{"compound": "bare Cu2O(111)", "system": "surface Cu atom (bonded to O, and to O of the adsorbate; 0.6 Å below the adsorbate-free surface's top heavy atom) beside intact adsorbed MeOH, coverage 0.81 per nm²", "method": "PBEsol ΔSCF on r2SCAN+rVV10 geometries", "remark": "its lab check passed, but had no case like this; another termination may be more stable; the surface is metastable, as it has a lower form; includes a rearrangement of the slab; its calibration, in a metal, may not carry over; less sure for a transition metal in a compound", "BE(Cu 2p3/2) relative to E_vac of the surface prior to adsorption (single-line experimental calibration) [eV]": 937.68}
{"compound": "clean Cu(111)", "system": "surface Cu atom (bonded to 9 Cu, and to Ga of the adsorbate; level with the adsorbate-free surface's top heavy atom; one of 2 alike) beside reacted GaI3 (split into GaI (on Cu) and 2 × I (on Cu)), surface coverage 1.14 nm⁻²", "method": "PBEsol ΔSCF on r2SCAN+rVV10 geometries", "remark": "its lab check passed, but had no case like this; other products may be lower", "Cu 2p3/2 core-level binding energy (CLBE, Fermi-level reference, aligned to one measured peak) [eV]": 932.94, "Cu 2p3/2 binding energy shift relative to the substrate peak [eV]": 0.13}